{"formula": "ordered CdS0.5Se0.5", "sg": "P4/mmm", "case": "neutral Se_{S}, 32-atom cell, from the pure elements", "xc": "MACE-MPA-0 (machine-learned potential)", "defect formation enthalpy ΔH_f [eV]": 0.0}